{"compound": "C2 on Al-terminated ZrAl3(110) with the ZrAl₃-type (D0₂₃) structure", "method": "r²SCAN+rVV10//rev-vdW-DF2", "remark": "the same calculation in rev-vdW-DF2 missed its lab check", "formation energy (against CH4(g) and H2(g)) [eV]": 4.14}
{"compound": "LaF3(0001)", "system": "ligand transfer F* + SiCl3(CH3) → Cl* + SiFCl2(CH3), which hands Cl to a top La atom (originally bonded to 9 F), 1.33 nm² cell", "method": "transition-state theory on HSE06-D3(BJ)//r²SCAN+rVV10", "remark": "r2SCAN+rVV10 missed its lab check on barriers; other bonds change too; this method's largest rise lies between other states", "log10 of the rate of crossing the barrier in s⁻¹ (from the gas at 1 Torr, per free site, 350 °C)": 4.4}